{"formula": "Fe2Mn", "sg": "Cmcm", "case": "(100) in-plane biaxial strain of +2.4%, no out-of-plane cell relaxation", "xc": "GGA-PBEsol", "mean density of states in a window of roughly ±0.2 eV centred on EF [states/eV per atom]": 1.259, "E_strained − E_unstrained [meV atom⁻¹]": 26.31, "mean in-plane stress σ∥ (positive = tensile) [GPa]": 16.51}
{"formula": "Sn2TiSe6", "sg": "C2/m", "xc": "LDA", "mean density of states in a window of roughly ±0.2 eV centred on EF [states/eV per atom]": 0.392}
{"formula": "PdPtH6", "sg": "R-3", "case": "+0.8% biaxial strain in the (10-10) plane", "xc": "GGA-PBEsol", "mean density of states in a window of roughly ±0.2 eV centred on EF [states/eV per atom]": 0.134, "E_strained − E_unstrained [meV atom⁻¹]": 0.079, "mean in-plane stress σ∥ (positive = tensile) [GPa]": 0.422}
{"formula": "Zr2Ti2N3", "sg": "C2/m", "xc": "SOGGA", "mean density of states in a window of roughly ±0.2 eV centred on EF [states/eV per atom]": 0.364}
{"formula": "Zr3N2", "sg": "R-3m", "case": "P = 4.5 GPa", "xc": "LDA+SOC", "mean density of states in a window of roughly ±0.2 eV centred on EF [states/eV per atom]": 0.522}
{"formula": "Mo3S4Se2", "sg": "Cm", "case": "on the lattice of Hf3S4Se2", "xc": "rVV10", "mean density of states in a window of roughly ±0.2 eV centred on EF [states/eV per atom]": 0.639, "electron spin polarization in an energy window around EF [%]": 15.69, "maximum local spin moment [Bohr magnetons]": 0.860}
{"formula": "Cu4ZnZr", "sg": "F-43m", "xc": "AM05", "mean density of states in a window of roughly ±0.2 eV centred on EF [states/eV per atom]": 0.276}
{"formula": "AuSrGe3", "sg": "I4mm", "xc": "r²SCAN", "mean density of states in a window of roughly ±0.2 eV centred on EF [states/eV per atom]": 0.232}
{"formula": "TaNi", "sg": "P4/nmm", "case": "+1.5% biaxial strain in the (001) plane", "xc": "r²SCAN", "mean density of states in a window of roughly ±0.2 eV centred on EF [states/eV per atom]": 0.517, "average vF [10⁵ m/s]": 4.561, "E_strained − E_unstrained [meV atom⁻¹]": 6.115, "mean in-plane stress σ∥ (positive = tensile) [GPa]": 4.597}
{"formula": "SrAg5Zn", "sg": "I-4m2", "xc": "GGA-PBEsol", "mean density of states in a window of roughly ±0.2 eV centred on EF [states/eV per atom]": 0.408, "G_Hill [GPa]": 19.64, "Hill-averaged Young's modulus [GPa]": 54.52, "elastic stiffness c11 [GPa]": 98.80, "elastic stiffness c12 [GPa]": 87.13, "elastic stiffness c13 [GPa]": 53.12}
{"formula": "Cr2Ta2C3", "sg": "C2/m", "case": "+2% biaxial strain in the (010) plane", "xc": "LDA", "mean density of states in a window of roughly ±0.2 eV centred on EF [states/eV per atom]": 0.491}
{"formula": "Co2CeP2", "sg": "I4/mmm", "xc": "r²SCAN", "remark": "doubtful", "mean density of states in a window of roughly ±0.2 eV centred on EF [states/eV per atom]": 0.698, "electron spin polarization in an energy window around EF [%]": -42.90, "maximum local spin moment [Bohr magnetons]": 1.080}
{"formula": "NbHf3CN3", "sg": "P3m1", "xc": "v2-sregTM", "mean density of states in a window of roughly ±0.2 eV centred on EF [states/eV per atom]": 0.230}
{"formula": "AlCu5Ag2", "sg": "I4/mmm", "xc": "GGA-PBEsol", "mean density of states in a window of roughly ±0.2 eV centred on EF [states/eV per atom]": 0.265, "G_Hill [GPa]": 54.41, "Hill-averaged Young's modulus [GPa]": 145.0, "elastic stiffness c11 [GPa]": 228.6, "elastic stiffness c12 [GPa]": 75.38, "elastic stiffness c13 [GPa]": 127.5}
{"formula": "Al3Zn2NiY3", "sg": "P-62m", "xc": "optB86b-vdW", "mean density of states in a window of roughly ±0.2 eV centred on EF [states/eV per atom]": 0.685}
{"formula": "Ag3Ni2Zr", "sg": "P6/mmm", "case": "in the ZrNi2Zn3 lattice", "xc": "r²SCAN", "mean density of states in a window of roughly ±0.2 eV centred on EF [states/eV per atom]": 0.524, "maximum local spin moment [Bohr magnetons]": 0.000}